DFT results

Within HSE, the fluorite-type nickel disilicide(311) surface (19.5 Å film) is found to have a computed VBM–CBM gap of 0.00 eV.
Within HSE, Mn4FePtNi4 [P4mm] is found to have a computed VBM–CBM gap of 0.00 eV.
Within HSE, the C2N3Ti8(110) surface [C2/m] (5.1 Å film) is found to have a computed VBM–CBM gap of 0.00 eV.
BiFO3S [P2_1/m] was studied in DFT-LDA, where its computed VBM–CBM gap equals 2.98 eV.
Within HSE, a (001)-oriented slab of AlPd8 (about 8 Å thick, with In for the outermost Al) is found to have a computed VBM–CBM gap of 0.00 eV.
A (001)-oriented slab of RhTa (about 11 Å thick ({0001} on the underlying hexagonal axes), with Co for the outermost Rh) was studied in HSE, where its computed VBM–CBM gap equals 0.00 eV.
filled beta-Mn-type Mo3NPd2 was studied in HSE, where its computed VBM–CBM gap equals 0.00 eV.
InLi2ScTe4 [Fdd2] was studied in HSE, where its computed VBM–CBM gap equals 0.48 eV.